compound  symmetry  method  isochoric specific heat at 298 K [J/(g K)]
KTbGeS4  P21  r2SCAN+rVV10  0.399
Ag₂CaF₈  I422  r²SCAN  0.568
SnICl  Pnma  r2SCAN+rVV10  0.260
MgCdTe2  Pmc21  r2SCAN+rVV10  0.244
CaFe₃O₁₃P₃  P2₁/m  r2SCAN+U  0.657
La3CoGaS7  P63  r²SCAN  0.359
MgO₆SnTe  P3̄1c  r²SCAN  0.442
LiSe₂Y  R3̄m  r²SCAN  0.376